First-principles data

compound & space group & system & functional & remark & result \\
\hline
Bi2La3Te & P-3m1, trigonal & neutral V_Te, 24-atom cell, from the pure elements & r2SCAN meta-GGA & - & defect formation enthalpy ΔH_f 4.69 eV \\
M'-lutetium orthotantalate & P2/c, monoclinic & vanadium incorporated on the Ta sublattice, 1 in 4 & HSEsol & - & theoretical maximum gap around the Fermi energy 3.832 eV; theoretical gap between the highest occupied and lowest unoccupied levels 3.832 eV \\
Ti2CuAl3 & P63/mmc & neutral Ti-on-Al antisite, 36-atom cell, from the pure elements & DFT (PBEsol) & - & defect formation enthalpy ΔH_f 0.99 eV \\
Pt3Rh2 & I4/mmm, tetragonal & (1 1 0)-oriented surface, 3.9 Å film & BEEF-vdW & doubtful & D(E) averaged from about 0.2 eV below to about 0.2 eV above E_F 1.678 states/eV per atom \\
GaPtLa2 & P21/m, monoclinic & (0 1 0)-oriented surface, 6.5 Å film & r2SCAN meta-GGA & - & γ_surf 0.97 J m-2 \\
Pt8Mn & I4/mmm, tetragonal & Ni_Pt (next to 1 Mn and 11 Pt), 1 in 24 & r2SCAN meta-GGA & - & D(E) averaged from about 0.4 eV below to about 0.4 eV above E_F 1.002 states/eV per atom; spin polarization near the Fermi level 9.24 %; highest spin moment of any atom 4.106 μ_B \\
RhCr & P4/mmm, tetragonal & (1 1 0)-oriented surface, 7.4 Å film & HISS & - & work function 4.31 eV \\
Sn3Ti2S4Se6 & Cm, monoclinic & nanosheet, 1 layer & rev-vdW-DF2 & doubtful & ionisation energy 5.99 eV \\
ordered Cd0.4Hg0.4Zn0.2Se & I-4m2, tetragonal & (1 0 0)-oriented surface, 8.5 Å film & DFT (PBEsol) & - & γ_surf 0.28 J m-2 \\
Zn2Mg2SrGe2 & R-3m, rhombohedral & - & DFT (PBEsol) & - & a 4.437 Å; c lattice constant 24.85 Å \\
SnSb3Te6 & - & nanosheet & HSE06 hybrid DFT & - & work function 4.98 eV \\
ordered Ba0.5Ca0.5Mg0.5Zn0.5 & F-43m, cubic & neutral V_Mg, 32-atom cell & HSE06 hybrid DFT & - & D(E) averaged from about 0.4 eV below to about 0.4 eV above E_F 0.759 states/eV per atom \\
CaBa2GeTe4 & P2/m, monoclinic & - & r2SCAN meta-GGA & - & electron effective mass m* 0.43 m0 \\
In2AlBSb4 & Cm & (010) surface, 8.6 Å film & DFT (PBEsol) & - & conduction band minimum below the vacuum level 4.17 eV \\
MoHf2O6 & C2/m, monoclinic & - & PBEsol+DMFT & - & max. long-lived d moment (PM state) 1.774 μ_B; maximum equal-time d-shell moment 2.178 μ_B \\
Sc3CoAu2 & P4/mmm & - & r2SCAN meta-GGA & - & C13 95.73 GPa; C33 154.4 GPa; C44 53.08 GPa; highest spin moment of any atom 1.420 μ_B; VRH Poisson's ratio 0.328 \\
Ti3Zr3SiAs2 & P-62m, hexagonal & (10-10)-oriented surface, 17.9 Å film & DFT (PBEsol) & - & γ_surf 2.09 J m-2 \\
Al5Y4La & P4/mmm, tetragonal & - & r2SCAN meta-GGA & - & D(E) averaged from about 0.2 eV below to about 0.2 eV above E_F 0.354 states/eV per atom \\
Fe2LaAsN & Cmcm, orthorhombic & - & r2SCAN meta-GGA & doubtful: a missing or small moment may come from starting with too little spin, or none & D(E) averaged from about 0.4 eV below to about 0.4 eV above E_F 0.692 states/eV per atom \\
ScPd2Sn & - & (10-10) film, about 12 Å thick (on the ordered crystal's own axes), with Ni for the outermost Pd & HSE06 hybrid DFT & - & theoretical E_g 0.00 eV \\
Mn2AgSnSe4 & I-42m & neutral Mn vacancy, 32-atom cell, from the pure elements & DFT (PBEsol) & - & defect formation enthalpy ΔH_f 0.13 eV \\
Al6RhNi2Co2Ru & Pmm2, orthorhombic & - & r2SCAN meta-GGA & - & D(E) averaged from about 0.4 eV below to about 0.4 eV above E_F 0.300 states/eV per atom; spin polarization near the Fermi level 13.37 %; arithmetic mean of the Voigt and Reuss shear moduli 112.2 GPa; Hill-averaged Young's modulus 281.1 GPa; highest spin moment of any atom 0.976 μ_B; mixing energy relative to RuCo2Ni3Al6 and RuCo2Rh3Al6 in the Pmm2 structure 1.377 meV atom⁻¹ \\
CaMnRuSi2 & I-4m2 & Ge substituting for Si, 1 in 10 & r2SCAN+rVV10 & doubtful: it includes the strain energy of another functional's geometry & ΔE_sub 0.23 eV \\
IrV3Zr2 & P63/mmc, hexagonal & (10-10)-oriented surface, 13.3 Å film & DFT (PBEsol) & - & γ_surf 2.57 J m-2 \\